Computed values

Crystal & Space group & Case & Method & Remark & Result \\
\hline
perovskite-type YRh3B (100) & Pm-3m, cubic & YRh-terminated, with Rh2B beneath & r²SCAN & - & work function 3.8 eV \\
Y3CuSiS7 & P63 & Si on Cu's site & r2SCAN with HSE06 band edges & further charges may be stable & unpaired electrons (charge +3) 0.00; unpaired electrons (charge +2) 1; unpaired electrons (charge +1) 0.00; unpaired electrons (charge -1) 0.00 \\
SrGa2Si2O8 feldspar & - & Li at the Sr position (LiSr) & HSE06 & further charges may be stable & transition level above valence band (0/-1) 0.94 eV; transition level below conduction band (0/-1) 4.92 eV \\
Sr2PtSbO6 & C2/m & (20-1) surface, ending in half a plane of O over half a plane of Sb, half a plane of O and Sr, from the bulk band edges & HSE06 & - & ionization potential 6.7 eV \\